ordered GaTe0.5Se0.5 (#186), sheet, 2 ML by HSE06+D3 -> effective mass of electrons 0.16 m_e
W2MoCrN4 (#187) by SevenNet-0 (machine-learned potential) -> ΔHf -0.33 eV atom⁻¹
(1 1 0) IrRhZnSi surface (#216), 8.4-Å-thick slab by PET-MAD-S 1.6 (machine-learned potential) -> surface energy 1.62 J/m2
ordered Hf0.5Zr0.5SSe, sheet by LDA -> electron affinity (EA) 5.41 eV
Hf5Nb3In4 (Cm) by r²SCAN -> ΔHf -0.14 eV atom⁻¹
(0 1 0) ordered Hg0.2Zn0.8S0.6Te0.4 surface (#8), 4.1-Å-thick slab by HSE -> theoretical energy band gap 3.16 eV
Sc10Ga3Sb3 (P-62m), neutral Sc-on-Sb antisite, 32-atom cell, from the pure elements by HSE (remark: doubtful: it includes the strain energy of another functional's geometry) -> E_f 4.10 eV
Sr2Ca2MgAg (P-1) by vdW-DF-cx -> near-Fermi-level density of states (DOS, window half-width ≈ 0.4 eV) 0.925 states/eV per atom
(1 1 0) SrSb2 surface (#11), 6.4-Å-thick slab by HSE -> theoretical min. direct gap 0.505 eV
AuCuSn2 (R-3), (11-20) surface, 7.3 Å film by GGA-PBEsol -> surface energy 0.85 J/m2
Au2GeSb (Pmmn), (100) surface, 12.5 Å film by r²SCAN -> surface energy 0.61 J/m2
WAlO4 (C2/m), V substituting for Al, 1 in 8 by r²SCAN -> cell parameter a 9.175 Å, unit cell dimension b 5.719 Å, unit-cell parameter c 4.587 Å, mean dopant-site bond length (CN = 6) 1.998 Å, volumetric strain based on volume per atom 1.254 %
(1 1 0) La2AuP2O surface (#12), 8.0-Å-thick slab by MS1 (remark: doubtful: it includes the strain energy of another functional's geometry) -> surface energy 1.03 J/m2
RbNbCl6 (#148) by r²SCAN -> theoretical energy band gap 2.56 eV
(0 1 0) Zr2CrN3 surface (#71), 6.7-Å-thick slab by HISS (remark: doubtful: it includes the strain energy of another functional's geometry) -> surface energy 1.25 J/m2
(1 1 0) Ti3Zn2Ga surface (#123), 7.9-Å-thick slab by r²SCAN -> mean nearest-neighbor separation 2.711 Å, separation of the film's two opposite outermost atomic planes 6.197 Å, smallest interatomic separation 2.691 Å
YIrAl4Si2 (#123), Ni on the Ir site (Ni_Ir), 1 in every 4 substituted by r²SCAN -> cell parameter a 4.152 Å, unit-cell parameter c 8.099 Å, mean dopant-site bond length (CN = 8) 2.425 Å, volumetric strain based on volume per atom -1.196 %
CuAl4 (R-3m), (11-20) surface, 11.2 Å film by r²SCAN -> surface energy 1.12 J/m2
SrCu (R-3m), (11-20) surface, 6.4 Å film by optB88-vdW -> E_vac − EF 2.96 eV
Ti4In2C (#141) by LDA -> near-Fermi-level density of states (DOS, window half-width ≈ 0.4 eV) 0.799 states/eV per atom
(10-10) Y6MoSb2 surface (#189), 7.0-Å-thick slab by r²SCAN -> mean nearest-neighbor separation 3.044 Å, separation of the film's two opposite outermost atomic planes 5.181 Å, smallest interatomic separation 2.882 Å
Zr4P3S (#166), Hf on the Zr site (Hf_Zr) (next to 6 P), 1 in every 16 substituted by GGA-PBEsol (remark: doubtful: the cells may differ in a second way, such as a distortion that only some of them made, so their differences needn't come from the stated change) -> near-Fermi-level density of states (DOS, window half-width ≈ 0.4 eV) 0.440 states/eV per atom
(0 1 0) Hf3Ti2C2N3 surface (#44), 4.5-Å-thick slab by r2SCAN+SOC (remark: doubtful) -> near-Fermi-level density of states (DOS, window half-width ≈ 0.2 eV) 0.324 states/eV per atom
RbCl (R3m), Se substituting for Cl (site 2 of 2), 1 in 14 by GGA-PBEsol -> net spin magnetization integrated over the cell 1 μ_B